| formula | symmetry | system | method | formation enthalpy [eV/atom] | measured |
|---|---|---|---|---|---|
| ZnPt3O4 | P-43n | - | r2SCAN | -0.6 | - |
| BaPb2Co3Ge3O12 | P63 | - | r2SCAN+U | -1.8 | - |
| Ta3In5Pb2Bi5 | P4/nmm | - | r2SCAN | 0.0 | - |
| Sr11O9 | R-3m | - | r2SCAN+rVV10 | -2.7 | - |
| Hf2MoC2N | P63/mmc | - | r2SCAN | -1.0 | - |
| Fe2Al2Sb2O9 | Pbam | - | r2SCAN+U | -2.2 | - |
| TaIr2B2 | Cc | - | r2SCAN | -0.5 | - |
| AsPo2 | P21/c | - | r2SCAN+rVV10 | 0.1 | - |
| PdGe3O8 | Cmmm | - | HSE06 | -1.3 | - |
| TlTiO(AsO4) | Pna2_1 | - | r2SCAN+U | -2.1 | - |
| LuBeAsTe | P3m1 | - | r2SCAN | -0.9 | - |
| Sn7As6Te | R-3 | - | r2SCAN | -0.1 | - |
| Ac3SbO3 | Pnma | - | r2SCAN | -3.0 | - |
| MgIr8Al7 | Pm-3m | - | r2SCAN | -1.0 | - |
| GdMnCoCu3 | Amm2 | - | r2SCAN | -0.1 | - |
| rhodium orthovanadate | Cm | NM calculation | r2SCAN+U | -1.8 | - |
| CuGaGeSiAs4 | I-4 | - | r2SCAN | -0.2 | - |
| NaNb2CN2 | P63/mmc | - | r2SCAN | -0.8 | - |
| BaPdF4 | P4/mbm | - | r2SCAN+rVV10 | -2.8 | - |
| Pr8YGa | P4/mmm | - | PBEsol | -0.1 | - |
| wurtzite beryllium monoxide | - | - | PBEsol | -2.8 | formation enthalpy -609.4 kJ/mol (298 K) |
| NaNbSiO5 | Pnma | - | r2SCAN | -2.8 | - |
| KHg2 | Imma | - | r2SCAN | -0.3 | formation enthalpy -18.5 kcal/mol (orthorhombic, 298 K) |
| Y3RuO6 | R-3 | - | r2SCAN | -3.1 | - |